DFT results

When a N3≡Si• dangling bond near the Si3N4/GaN polar-face interfaces (1.0 Å into the amorphous Si3N4 from interface 2, the N face, (000-1), of GaN against Si3N4, total charge +1, reaction: Si-H + H on an anion → bare Si + H2) is calculated with HISS (remark: one path at one site in one model; the bonds that change differ from those named; not checked against measurements), the initial state energy (E_IS) with respect to the isolated neutral DB, gaseous H2 and a hole at the GaN valence band edge is -4.92 eV, the ΔE of the transition state vs. lone neutral DB, free H2 and one hole at E_VBM(GaN) is -2.89 eV and the ΔE of the final state (reference: dangling bond alone at q = 0, free H2, one hole at the GaN VBM) is -3.21 eV.